DFT results

Compound  System  Theory  Remark  Result
N<sub>2</sub>O* → N<sub>2</sub>* + O* on Cu(111)  -  RPBE//rev-vdW-DF2  not checked against measurements  reaction energy (each species adsorbed separately) -1.70 eV
CH<sub>2</sub>CHCH(a) → CHCHCH(a) + H(a) on the Si-terminated (111) face of TiSi<sub>2</sub>, Strukturbericht C54  -  rev-vdW-DF2  not checked against measurements  reaction energy (each species adsorbed separately) -0.04 eV
amorphous SiO2 with 4.1 OH per nm²  reaction O-H* + HfCp(NMe2)3 → O-Hf(C5H5)(NMe2)2* + HNMe2 (HfCp(NMe2)3 = (cyclopentadienyl)tris(dimethylamido)hafnium) at a full inhibitor layer of butanoic acid (bound by nPrCOOH + OH* → C4H7O2* + H2O; 3.4 per nm²), less one molecule per cell,, 1.45 nm² cell  rev-vdW-DF2//r2SCAN+rVV10  not checked against measurements; one patch of a glass that a learned potential made; the slab has a lower form  reaction energy (from the separated reactants to the adsorbed products) -1.89 eV
CH<sub>3</sub>C(CH<sub>2</sub>)CH<sub>3</sub>* → CH<sub>3</sub>C(CH<sub>2</sub>)CH<sub>2</sub>* + H* on the Si-terminated Mo<sub>3</sub>Si(110) surface  -  RPBE//rev-vdW-DF2  not checked against measurements  reaction energy (each species adsorbed separately) 0.27 eV
clean (0001) surface of ruthenium  reaction HfI4 → HfI3* + I* at a full inhibitor layer of acetic acid (bound by AcOH → C2H3O2* + ½ H2; 7.6 per nm²), less one molecule per cell,, 1.57 nm² periodic slab model  optB88-vdW//r2SCAN+rVV10  not checked against measurements  reaction energy (from the separated reactants to the adsorbed products) -2.01 eV
H-terminated Ge(110) except at the reaction site  reaction SiH3* → SiH* + H2(g) (elimination from an adsorbed fragment; the group's H leaves with one of its own H atoms) at two bonded surface atoms (Ge-SiH3 and Ge-H), 1.36 nm² simulation cell  HSE06-D3(BJ)//r2SCAN+rVV10  not checked against measurements  reaction energy (to the separated products) 1.98 eV; reaction energy (to the adsorbed products, before desorption) 1.89 eV; desorption energy of the gaseous product 0.09 eV
reaction CH<sub>3</sub>C(CH<sub>2</sub>)CH<sub>2</sub>* + O* → CH<sub>3</sub>C(CH)CH<sub>2</sub>* + OH* on the Mo(321) surface  -  optB88-vdW//rev-vdW-DF2  not checked against measurements  reaction energy (each species adsorbed separately) 0.53 eV
the reaction SiClN(C(CH3)(NCH(CH3)2))(CH(CH3)2)* → iPr-amd* + SiCl* on Co/Si-terminated CoSi2(110)  iPr-amd: N,N'-diisopropylacetamidinate  rev-vdW-DF2  not checked against measurements  reaction energy (each species adsorbed separately) -0.65 eV
the reaction SiH2OCH3* → SiHOCH3* + H* on Si-terminated NbSi2(10-12)  -  optB88-vdW//rev-vdW-DF2  not checked against measurements; the surface itself rearranges  reaction energy (each species adsorbed separately) -0.17 eV
OH-terminated a-WO<sub>3</sub> (4.1 OH/nm²) as a model for tungsten native oxide  reaction MoO2(acac)2 → MoO2(acac)* + acac* (MoO2(acac)2 = bis(acetylacetonato)dioxomolybdenum), 1.46 nm² periodic slab model  r2SCAN+rVV10  not checked against measurements; one patch of a glass that a learned potential made  reaction energy (from the separated reactants to the adsorbed products) -2.06 eV
the reaction Ti(C2H5)F3* + H* → TiF3* + C2H6* on Al-terminated γ-TiAl(110)  -  rev-vdW-DF2  this method puts whole depositions too far uphill  reaction energy (each species adsorbed separately) 0.49 eV
bare TiN(100) surface  reaction [Cl]* + Ru(EtCp)2 → EtCp* + [Cl]Ru(EtCp) (Ru(EtCp)2 = bis(ethylcyclopentadienyl)ruthenium) at a full inhibitor layer of trichloro(propyl)silane (bound by Si(nPr)Cl3 → SiC3H7Cl2* + Cl*; 1.7 per nm²), less one molecule per cell,, 1.78 nm² periodic slab model  rev-vdW-DF2//r2SCAN+rVV10  not checked against measurements  reaction energy (from the separated reactants to the separated products) 2.91 eV